When ZrSHCl (R3m, no. 160) is calculated with PET-OMat-S+D3(BJ) (machine-learned potential), the elastic tensor component C44 is 8.61 GPa and the νH is 0.272.

When Ag2SiSe3 (P2_1/c, no. 14) is calculated with hybrid DFT (HSE06), the formation energy from the elements is -0.37 eV per atom.

When the AuSn5Sb4(100) surface (I4/mmm, no. 139) (6.4 Å film) is calculated with DFT (r2SCAN), the mean nearest-neighbour (NN) spacing is 2.934 Å, the film thickness measured between the outermost atomic centers is 4.412 Å and the shortest interatomic distance is 2.740 Å.

When the (10-10) surface of MgHfN2 (R-3m) (5.5 Å film) is calculated with hybrid DFT (HSE06), the electron affinity (EA) is 3.95 eV.

We ran rMS-RPBEl on rocksalt PuSe and found that its near-Fermi-level density of states (DOS, window half-width ≈ 0.4 eV) is 2.889 states/eV per atom, its electron spin polarization in an energy window around EF is 93.54 % and its maximum site-projected spin moment is 5.524 μ_B.

We ran rVV10 on MnCoO4 (C2/m, no. 12) (remark: doubtful) and found that its bulk modulus is 79 GPa.

We ran N12 on Pd4Cu3As (I4/mmm, no. 139) and found that its near-Fermi-level density of states (DOS, window half-width ≈ 0.4 eV) is 0.409 states/eV per atom.

When Mg substituting for Bi (site 1 of 2) in rhombohedral BaBiO3 (R-3) (1 in 6) is calculated with DFT (PBEsol), the substitution energy is -2.49 eV.

When a neutral aluminum antisite on the titanium site (Al_Ti) in TiMo5Al2 (P-4m2, no. 115) (32-atom cell) is calculated with DFT (PBEsol), the near-Fermi-level density of states (DOS, window half-width ≈ 0.4 eV) is 0.614 states/eV per atom.

When MgHg3S4 (P-43m) is calculated with hybrid DFT (HSE06), the atomic volume is 25.2 Å³ per atom.

We ran r2SCAN+SOC on Ta5Mo3 (Pmm2, no. 25) and found that its near-Fermi-level density of states (DOS, window half-width ≈ 0.4 eV) is 0.874 states/eV per atom.

We ran vdW-DF2 on a neutral palladium monovacancy (V_Pd) in pyrite-type PdN2 (48-atom cell) and found that its computed energy of the lowest unoccupied state relative to the highest occupied state is 0.172 eV.

We ran hybrid DFT (HSE06) on CrRu3 (P6_3/mmc, no. 194) and found that its near-Fermi-level density of states (DOS, window half-width ≈ 0.4 eV) is 0.766 states/eV per atom.

When the AuCu3Sn2Bi2(11-20) surface (P3m1, no. 156) (8.6 Å film) is calculated with hybrid DFT (HSE06) (remark: doubtful: it includes the strain energy of another functional's geometry), the specific surface energy is 0.65 J m⁻².

We ran r2SCAN+D3(BJ)-ATM on a neutral aluminum monovacancy (V_Al) (next to 4 Ag and 8 Al) in TiAgAl2 (P4mm, no. 99) (32-atom cell, from the pure elements) and found that its energy of formation is 0.36 eV.

We ran hybrid DFT (HSE06) on the AgInSn(110) surface (F-43m, no. 216) (9.3 Å film) and found that its vacuum work function is 4.22 eV.

We ran hybrid DFT (HSE06) on a neutral bromine monovacancy (V_Br) (site 1 of 2) in Na2AgSbBr6 (R3, no. 146) (40-atom cell, from the pure elements) (remark: doubtful: it includes the strain energy of another functional's geometry) and found that its energy of formation is 2.28 eV.

We ran DFT (PBEsol) on the Ti6CoCu5(010) surface (Cmm2, no. 35) (19.4 Å film) and found that its specific surface energy is 1.88 J m⁻².

When ordered LaCu2As1.5P0.5 (Amm2, no. 38) is calculated with MACE-MPA-0 (machine-learned potential), the formation energy from the elements is -0.70 eV per atom.

When the MgZrPd2(110) surface (P4/mmm, no. 123) (9.1 Å film) is calculated with DFT (PBEsol), the specific surface energy is 1.36 J m⁻².

When La3Ir7Rh2 (R-3m, no. 166) is calculated with hybrid DFT (HSE06) (remark: doubtful: it includes the strain energy of another functional's geometry), the formation energy from the elements is -0.62 eV per atom.

We ran OFR2 on Ca2Mg3Au2Ga (Cm, no. 8) (remark: doubtful: it includes the strain energy of another functional's geometry) and found that its formation energy from the elements is -0.52 eV per atom.

When the HfNbAg(100) surface (P4/nmm, no. 129) (5.1 Å film) is calculated with HSEsol, the computed band gap is 0.00 eV.

We ran MACE-MPA-0 (machine-learned potential) on a neutral phosphorus monovacancy (V_P) (next to 2 Nb and 4 Ta) in ordered Ta0.75Nb0.25P (Imm2, no. 44) (32-atom cell, from the pure elements) and found that its energy of formation is 3.28 eV.